Calculated properties

LDA run on Co₄Mg₃Si₄ (I-43m, no. 217), Cd atom occupying a Mg lattice site, 1 out of 12 (remark: doubtful: it includes the strain energy of another functional's geometry) finished: ΔE_sub = 0.61 eV